Computed values

Task: estimate the PW6B95-D3(BJ)//ωB97X-D3(BJ) result for the product complex of the gas-phase ligand exchange Mo(CH2CHCH2)Cp(CO)2 + Si2H6 → MoHCp(CO)2 + CH2CHCH2SiH2SiH3 (spin multiplicity 1) (remark: not checked against measurements).
Answer: H_rel (298 K, separated reactants as zero) 0.5 kJ mol⁻¹

Task: estimate the PBE0-D3(BJ)//ωB97X-D3(BJ) result for a gas-phase oxidative-addition intermediate (reactants RuH2(PF3)3 + H2, product RuH4(PF3)3) (singlet state, after bond formation but before bond cleavage) (remark: not checked against measurements).
Answer: H_rel (298 K, separated reactants as zero) -90.1 kJ mol⁻¹

Task: estimate the PW6B95-D3(BJ)//ωB97X-D3(BJ) result for the product complex (PC) for the ligand exchange WOF4(g) + SiH2Cl2(g) → WOClF3(g) + SiH2ClF(g) (spin multiplicity 1) (remark: not checked against measurements).
Answer: H_rel (298 K, separated reactants as zero) -55.3 kJ mol⁻¹

Q: What does r2SCAN-D4//ωB97X-D3(BJ) give for the product complex (PC) for the ligand exchange MoCl4(g) + SiH2I2(g) → MoCl3I(g) + SiH2ClI(g) (multiplicity = 3) (remark: not checked against measurements)?
A: The H_rel (298 K, separated reactants as zero) is -24.4 kJ mol⁻¹.

Q: What does ωB97M-V//ωB97X-D3(BJ) give for the reactant complex of the gas-phase ligand exchange MoO2Br2 + Zn(C2H5)2 → MoO2(C2H5)Br + Zn(C2H5)Br (singlet) (remark: not checked against measurements)?
A: The H_rel (298 K, separated reactants as zero) is -22.0 kJ mol⁻¹.

Task: estimate the ωB97M-V//ωB97X-D3(BJ) result for the reactant complex of the gas-phase protolysis MoOCl4 + (CH3)2NNH2 → MoO(CH3N(CH3)NH)Cl3 + HCl (spin multiplicity 1) (remark: not checked against measurements).
Answer: H_rel (298 K, separated reactants as zero) -86.7 kJ mol⁻¹

Q: What does PW6B95-D3(BJ)//ωB97X-D3(BJ) give for an intermediate of the gas-phase ligand exchange NbI5 + BH3 → NbHI4 + BH2I (singlet, with both the old and the new bonds) (remark: not checked against measurements)?
A: The H_rel (298 K, separated reactants as zero) is -91.2 kJ mol⁻¹.

Task: estimate the r2SCAN-D4//ωB97X-D3(BJ) result for the initial complex of MoOF4 with AlH3 on the gas-phase ligand-exchange pathway to MoH(O)F3 + AlH2F (spin multiplicity 1) (remark: not checked against measurements).
Answer: H_rel (298 K, separated reactants as zero) -72.6 kJ mol⁻¹

Task: estimate the PBE0-D3(BJ)//ωB97X-D3(BJ) result for the initial complex of Ti(CH3)Cl3 with AlH3 on the gas-phase ligand-exchange pathway to TiHCl3 + AlH2(CH3) (spin multiplicity 1) (remark: not checked against measurements).
Answer: H_rel (298 K, separated reactants as zero) -88.6 kJ mol⁻¹

Q: What does ωB97M-V//ωB97X-D3(BJ) give for the RhCl(CO)···N2H4 precursor complex on the gas-phase oxidative-addition pathway to Rh(NH2)2Cl(CO) (multiplicity = 3) (remark: not checked against measurements)?
A: The H_rel (298 K, separated reactants as zero) is -96.0 kJ mol⁻¹.

Task: estimate the PW6B95-D3(BJ)//ωB97X-D3(BJ) (ωB97X-V for some structures) result for an intermediate in the gas-phase ligand-exchange reaction MoF5 + Al(CH3)2Cl → MoClF4 + Al(CH3)2F (doublet, with both the old and the new bonds) (remark: not checked against measurements).
Answer: H_rel (298 K, separated reactants as zero) -147.8 kJ mol⁻¹

Q: What does PW6B95-D3(BJ)//ωB97X-D3(BJ) give for an intermediate of the gas-phase ligand exchange Rh(hfac)(CO)2 + AlH3 → RhH(CO)2 + AlH2(hfac) (singlet, with both the old and the new bonds; hfac: hexafluoroacetylacetonate) (remark: not checked against measurements)?
A: The H_rel (298 K, separated reactants as zero) is -131.6 kJ mol⁻¹.

Task: estimate the ωB97M-V//ωB97X-D3(BJ) result for an intermediate in the gas-phase ligand-exchange reaction TiCl4 + BH3 → TiHCl3 + BH2Cl (singlet state, after bond formation but before bond cleavage) (remark: not checked against measurements).
Answer: H_rel (298 K, separated reactants as zero) -55.3 kJ mol⁻¹

Q: What does PBE0-D3(BJ)//ωB97X-D3(BJ) give for the product complex (PC) for the ligand exchange NbBr5(g) + Al(CH3)3(g) → Nb(CH3)Br4(g) + Al(CH3)2Br(g) (spin multiplicity 1) (remark: not checked against measurements)?
A: The H_rel (298 K, separated reactants as zero) is -117.0 kJ mol⁻¹.

Task: estimate the PBE0-D3(BJ)//ωB97X-D3(BJ) result for the reactant complex of the gas-phase oxidative addition Ru(CH3)Cp(CO) + HCl → RuH(CH3)CpCl(CO) (spin multiplicity 1) (remark: not checked against measurements).
Answer: H_rel (298 K, separated reactants as zero) -49.7 kJ mol⁻¹

Q: What does r2SCAN-D4//ωB97X-D3(BJ) give for the reactant complex of the gas-phase oxidative addition Ru(dmbd)(CO)2 + HI → RuH(dmbd)I(CO)2 (singlet; dmbd: 2,3-dimethylbutadiene) (remark: not checked against measurements)?
A: The H_rel (298 K, separated reactants as zero) is -61.9 kJ mol⁻¹.